Simulation summary

Compound  System  Theory  Remark  Shortest O–Y bond [angstrom]  Distance from O to its farthest bonded Y neighbor [angstrom]
fluorinated bixbyite Y₂O₃(111) with a surface F density of 9.3 × 10¹⁴ cm⁻²  surface O atom (bonded to 3 Y; 0.3 Å below the surface's top heavy atom)  r²SCAN+rVV10  one of several forms of this termination  2.16  2.22